Calculations on SiGe (P3m1) with DFT (PBEsol) yield a Debye temperature (elastic) of 451.9 K.
With DFT (r2SCAN), we obtain for monoclinic AuNiBa$_{4}$ (C2/m, monoclinic) a Debye temperature (elastic) of 101.5 K.
With PET-MAD-S 1.6+D3(BJ) (machine-learned potential), we obtain for trigonal Zn$_{3}$Cd$_{2}$MgS$_{6}$ (P3m1, trigonal) (P3m1 ordering, 21% unlike pairs) a Debye temperature (elastic) of 282.8 K.
With PET-OMat-S (machine-learned potential), we obtain for orthorhombic Al$_{2}$In$_{3}$P$_{4}$As (Imm2, orthorhombic) a Debye temperature (elastic) of 337.2 K.
Calculations on tetragonal In$_{2}$AgLiSe$_{4}$ (I$\bar{4}$, tetragonal) with HISS yield a Debye temperature (elastic) of 198.2 K.
Calculations on Ca2BiI (R-3m) (on the lattice of Sr2BiI) with DFT (PBEsol) yield a Debye temperature (elastic) of 121.7 K.
With DFT (PBEsol), we obtain for monoclinic Cd$_{2}$Ge$_{3}$O$_{8}$ (C2/m, monoclinic) a Debye temperature (elastic) of 423.7 K.
With DFT (r2SCAN), we obtain for monoclinic MgGeN$_{2}$ (Cm, monoclinic) a Debye temperature (elastic) of 647.9 K.